Calculations on InNi₃ in P6₃/mmc (-2.4% uniaxial strain along [1-100], other dimensions held) with PET-OMat-S (machine-learned potential) (remark: without LO-TO splitting) yield a highest phonon wavenumber at q = 0 (without LO–TO splitting) of 273 cm-1.
With DFT-PBEsol, we obtain for HfTi2Ag2NiAl3 in Amm2 (remark: without LO-TO splitting) a highest phonon wavenumber at q = 0 (without LO–TO splitting) of 317 cm-1.